{"compound": "Ca3PbH2", "space_group": "Cmcm", "method": "r2SCAN with spin–orbit coupling", "remark": "The undoped crystal's own electrons and holes change the coefficient by 10 μV/K or more up to 10¹⁸ per cm³ at 300 K, up to 10¹⁹ at 600 K and up to 10²⁰ at 900 K, and the second set's often at heavier doping and lower temperature too. Those values, of which some even have their sign reversed, hang on the gap, and on giving electrons and holes the same relaxation time. r2SCAN usually makes a gap too narrow. HSE06 gives these bands a gap of 0.26 eV", "Seebeck coefficient S (undoped, DOS scattering, 300 K) [μV/K]": -152, "Seebeck coefficient S (undoped, DOS scattering, 600 K) [μV/K]": -137, "Seebeck coefficient S (undoped, DOS scattering, 900 K) [μV/K]": -136}
{"compound": "ordered Sc0.125Al0.875N", "space_group": "Cm", "system": "N 1s core electrons, reference: TiN, in space group 225", "method": "DFT-r2SCAN", "binding energy relative to the valence band maximum [eV]": 394.56, "core-level shift [eV]": -2.61, "initial-state contribution to the core-level shift [eV]": -4.04, "screening contribution to the core-level shift [eV]": 1.43}
{"compound": "orthorhombic calcium chloride", "space_group": "Pnnm", "system": "temperature: 300 K", "method": "r2SCAN+rVV10", "frequency at which the normalised accumulated lattice thermal conductivity reaches 50% [cm^-1]": 70, "frequency at which the normalised accumulated lattice thermal conductivity reaches 90% [cm^-1]": 206}
{"compound": "CaY2ZrO6", "space_group": "R3", "method": "DFT-r2SCAN", "highest lattice vibrational frequency [cm^-1]": 658, "highest LO phonon frequency at Γ [cm^-1]": 658, "centroid of the phonon DOS [cm^-1]": 325, "Debye temperature θ_D from the average phonon frequency [K]": 623, "maximum phonon gap [cm^-1]": 21, "zero-point energy (ZPE) [meV per atom]": 60.4}
{"compound": "BaIrGe3", "space_group": "I4mm", "method": "PBEsol with spin–orbit coupling", "transition temperature T_c calculated with μ* set to 0.10 [K]": 0.29, "transition temperature T_c calculated with μ* set to 0.16 [K]": 0.00}
{"compound": "CaLa2PtO6", "space_group": "P2_1/c", "system": "electrons as charge carriers", "method": "HSE06 with spin–orbit coupling", "Seebeck coefficient S at T = 300 K and doping concentration 1e+18 cm⁻³ [μV/K]": -690, "Seebeck coefficient S at T = 300 K and doping concentration 1e+19 cm⁻³ [μV/K]": -492, "Seebeck coefficient S at T = 300 K and doping concentration 1e+20 cm⁻³ [μV/K]": -298, "Seebeck coefficient S at T = 300 K and doping concentration 1e+21 cm⁻³ [μV/K]": -128}
{"compound": "cadmium hexafluorozirconate (CdZrF6)", "space_group": "Fm-3m", "system": "positive charge carriers (holes)", "method": "r2SCAN with spin–orbit coupling", "maximum S²σ/τ at 300 K [×10¹⁰ W/(m K² s)]": 56, "maximum S²σ/τ at 600 K [×10¹⁰ W/(m K² s)]": 89, "maximum S²σ/τ at 900 K [×10¹⁰ W/(m K² s)]": 99}
{"compound": "SrHgGeSe4", "space_group": "Ama2", "method": "r2SCAN+rVV10", "highest lattice vibrational frequency [cm^-1]": 306, "highest LO phonon frequency at Γ [cm^-1]": 306, "centroid of the phonon DOS [cm^-1]": 129, "Debye temperature θ_D from the average phonon frequency [K]": 248, "maximum phonon gap [cm^-1]": 41, "zero-point energy (ZPE) [meV per atom]": 24.1}
{"compound": "V2Te2O7F2", "space_group": "P-1", "method": "r2SCAN+U+rVV10 and HSE06", "static ε_r": 15.8}
{"compound": "GeIrTe", "space_group": "P2_1/c", "method": "r2SCAN with spin–orbit coupling", "remark": "The undoped crystal's own electrons and holes change the coefficient by 10 μV/K or more up to 10¹⁸ per cm³ at 900 K, and the second set's often at heavier doping and lower temperature too. Those values hang on the gap, and on giving electrons and holes the same relaxation time. r2SCAN usually makes a gap too narrow. HSE06 gives these bands a gap of 1.32 eV", "σ/τ (undoped, best-conducting axis, 600 K) [×10¹⁸ per Ω m s]": 0.0012, "σ/τ (undoped, best-conducting axis, 900 K) [×10¹⁸ per Ω m s]": 0.054, "relaxation-time-normalized conductivity at 600 K (undoped, second-highest principal value) [×10¹⁸ per Ω m s]": 0.00079, "relaxation-time-normalized conductivity at 900 K (undoped, second-highest principal value) [×10¹⁸ per Ω m s]": 0.039, "σ_3/τ (undoped, 600 K) [×10¹⁸ per Ω m s]": 0.00045, "σ_3/τ (undoped, 900 K) [×10¹⁸ per Ω m s]": 0.025}
{"compound": "Zn2V3O8", "space_group": "P1", "method": "r2SCAN+U and HSE06", "remark": "signs depend on the cell's orientation", "d11 coefficient [pC/N]": -9.3, "d12 coefficient [pC/N]": -0.2, "d13 coefficient [pC/N]": 2.1, "d14 coefficient [pC/N]": 3.4, "d15 coefficient [pC/N]": 10.9, "d16 coefficient [pC/N]": -3.3}
{"compound": "MgHgSi2P4", "space_group": "I-4", "method": "DFT-r2SCAN", "remark": "signs depend on the cell's orientation", "ionic contribution to the Pockels coefficient r63 [pm/V]": 0.42, "ionic contribution to the Pockels coefficient r41 [pm/V]": 0.26, "ionic contribution to the Pockels coefficient r13 [pm/V]": -0.10, "ionic contribution to the Pockels coefficient r51 [pm/V]": 0.01}